Simulation summary

## Li3PSe4 in Pmn21, -2.4% biaxial strain in the (010) plane
GGA-PBEsol results
remark: doubtful
CBM effective mass: 0.61 mₑ

## C4H12F4O2Se2Sn2 in P-1, -2.4% uniaxial strain along [100]
r2SCAN+D3(BJ)-ATM results
CBM effective mass: 1.41 mₑ

## Pb₃Ge₅Se₂Te₆ in Cm, #8, -0.5% uniaxial deformation along [100]
r²SCAN results
CBM effective mass: 0.42 mₑ

## MgZn₅S₆ in C222, #21
mBJ results
CBM effective mass: 0.28 mₑ

## Na₂InH₅ in P4/mmm, #123
N12 results
CBM effective mass: 0.39 mₑ

## Na₂TlNbO₄ in I4̄2m, #121
GGA-PBEsol results
CBM effective mass: 0.64 mₑ

## C16H14IN3S2 in P1, at 4.5 GPa
rVV10 results
remark: doubtful: the cell isn't fully relaxed
CBM effective mass: 2.44 mₑ

## Na4GaCl5 in C2/m, +1% biaxial strain in the (001) plane
GGA-PBEsol results
remark: doubtful
CBM effective mass: 0.85 mₑ

## chalcopyrite CuBSe2 in I-42d, +1% biaxial strain in the (100) plane, other dimensions held
GGA-PBEsol results
CBM effective mass: 0.43 mₑ

## HfZr₂SiO₈ in Immm, #71
TASK results
remark: doubtful
CBM effective mass: 1.06 mₑ

## Pb₂CdBeSe₄ in P3m1, #156
r²SCAN results
CBM effective mass: 0.76 mₑ

## NaSrHfNbO₆ in F4̄3m, #216
r²SCAN results
CBM effective mass: 0.52 mₑ

## C₂H₄N₂S₂ in P2₁/c, #14
r2SCAN+D3(BJ) results
CBM effective mass: 1.29 mₑ

## Mg₃SnSe₂Te₂ in R3m, #160
GGA-PBEsol results
remark: doubtful: the gap is so narrow that the bands may be inverted
CBM effective mass: 0.23 mₑ

## KCdCO3F in P-6m2
r²SCAN results
CBM effective mass: 0.44 mₑ

## Cu₂AlGaSSe₃ in P1, #1
WC results
CBM effective mass: 0.10 mₑ

## C4F6 in R-3m, at 4.5 GPa
HSE06+D3 results
remark: doubtful
CBM effective mass: 3.50 mₑ

## Na₂SnCl₆ in Fm3̄m, #225
BLYP results
CBM effective mass: 0.48 mₑ

## BeLi₂F₄ in I4̄2m, #121
PBEsol+D3(BJ) results
CBM effective mass: 0.74 mₑ

## C₅H₆N₂O₅ in P1̄, #2, under an applied pressure of 3 GPa
HSE06+D3(BJ) results
remark: doubtful
CBM effective mass: 3.95 mₑ

## C18H14O2Se2 in P-1, -0.75% biaxial strain in the (010) plane
r2SCAN+D3(BJ) results
remark: doubtful
CBM effective mass: 1.12 mₑ

## In₄AlP₃SbAs in Cc, #9, P1-type order, 100% pairs of dissimilar atoms
vdW-DF2 results
remark: doubtful: the gap is so narrow that the bands may be inverted
CBM effective mass: 0.03 mₑ

## Al2B3P4As in R3m
SCAN results
CBM effective mass: 0.40 mₑ

## C7H7ClN2O in P-1
vdW-DF3-opt2 results
remark: doubtful
CBM effective mass: 2.33 mₑ

## Ga₄Al₂AsSb₅ in C2, #5, under biaxial strain of +0.5% in the (001) plane
r²SCAN results
CBM effective mass: 0.05 mₑ

## ZrSn₂S₄Se₂ in Cm, #8, +0.8% uniaxial deformation along [010]
r2SCAN+D3(BJ) results
CBM effective mass: 0.63 mₑ

## LiCdInSe₃ in Cm, #8, under biaxial strain of +3% in the (010) plane
r²SCAN results
CBM effective mass: 0.18 mₑ

## BaSnF₆ in Fm3̄m, #225, under biaxial strain of -0.8% in the (111) plane
r²SCAN results
CBM effective mass: 0.73 mₑ

## C₈H₈N₂O₂ in C2/c, #15, under an applied pressure of 3 GPa
r2SCAN+D3(BJ) results
CBM effective mass: 1.53 mₑ

## cinnabar-type HgSe in P3221, +2.4% shear strain between [11-20] and [1-100]
rev-vdW-DF2 results
CBM effective mass: 1.22 mₑ
measured: unstrained HgSe (zinc blende, F-43m): electron mass = 0.03 m_e

## C₁₈H₁₄O₂S₂ in P1̄, #2, under an applied pressure of 4 GPa
rVV10 results
remark: doubtful
CBM effective mass: 0.90 mₑ

## InCuPbS₃ in Cmcm, #63
GGA-PBEsol results
CBM effective mass: 0.29 mₑ